Computed values

Calculations on GeSe2 (Fdd2) with hybrid DFT (HSE06) yield a calculated band gap of 2.47 eV. Experimentally, GeSe2 (amorphous) has an optical gap of 2.2 eV (optical absorption).
Calculations on ilmenite-type NbNaO3 (R-3) (+2% uniaxial strain along [11-20], other dimensions held) with HSE06@PBE yield a calculated band gap of 5.93 eV. Experimentally, unstrained NbNaO3 (Pbcm) has a band gap of 3.4 eV (photoconductivity).
With PBE0@PBE, we obtain for HgMgS2 (P3m1) (-2% uniaxial strain along [0001]) a calculated band gap of 2.37 eV.
Calculations on HfZrPb2O6 (P4/mmm) (on the lattice of Pb2ZrTiO6) with DFT-PBE yield a calculated band gap of 2.32 eV.
Calculations on ZrHfSiGeO8 (I-4m2) (+3.6% biaxial strain in the (001) plane) with HSE06@PBE yield a calculated band gap of 6.34 eV.
Calculations on AlGaIn2O6 (R3) (at 2.5 GPa) with DFT (r2SCAN) yield a calculated band gap of 2.95 eV.
With DFT-PBE, we obtain for Zr4Ge3Sn (P3m1) (+2.4% biaxial strain in the (0001) plane) a calculated band gap of 0.00 eV.
With SCAN, we obtain for TiAl2BaO6 (P4/mmm) a calculated band gap of 0.58 eV.
Calculations on AlCuNi (P3m1) with DFT (r2SCAN) yield a calculated band gap of 0.00 eV.
With B3LYP, we obtain for TiHf3O8 (P-43m) a calculated band gap of 5.37 eV.
With PBE+D3(BJ), we obtain for B2NP (Pmm2) (at 1.5 GPa) a calculated band gap of 0.24 eV.
With HSE06@PBE, we obtain for a two-dimensional structure of ReNbS4 a calculated band gap of 1.89 eV.
With WC, we obtain for ZnMgO2 (P3m1) (P3m1 order with 17% unlike pairs) a calculated band gap of 1.40 eV. As measured, Mg0.5Zn0.5O (alloy) has a band gap of 4.5 eV (film).
With PBE0, we obtain for Ti2LaKO6 (P4/mmm) (+3.6% shear strain between [100] and [001]) a calculated band gap of 4.07 eV.
With MS2, we obtain for GaAl2InPAs3 (Pm) a calculated band gap of 1.48 eV.
Calculations on HgZnSSe (R3m) (+2% biaxial strain in the (0001) plane) with DFT-PBE yield a calculated band gap of 0.00 eV.